encounter complex for gas-phase conversion of InH2F and BH3 into InH3 and BH2F by ligand exchange, singlet; PW6B95-D3(BJ)//ωB97X-D3(BJ) (remark: not checked against measurements); enthalpy at 298 K relative to the separated reactants -118.6 kJ/mol
the product complex of the gas-phase ligand exchange Mo(N(CH3)2)4 + Al(CH3)3 → Mo(N(CH3)2)3(CH3) + Al(N(CH3)2)(CH3)2, singlet; r2SCAN-D4//ωB97X-D3(BJ) (ωB97X-V for some structures) (remark: not checked against measurements; spin-contaminated); enthalpy at 298 K relative to the separated reactants -96.0 kJ/mol
intermediate of the gas-phase oxidative addition Rh(EtCp) + H2S → RhH(EtCp)(SH), triplet, with both the old and the new bonds; PW6B95-D3(BJ)//ωB97X-D3(BJ) (remark: not checked against measurements); enthalpy at 298 K relative to the separated reactants -90.4 kJ/mol
intermediate in the gas-phase ligand-exchange reaction RhF6 + SiCl4 → RhClF5 + SiCl3F, quartet, whose only reacting bonds are the old Rh-F and the new Si-F; r2SCAN-D4//ωB97X-D3(BJ) (remark: not checked against measurements); enthalpy at 298 K relative to the separated reactants 3.2 kJ/mol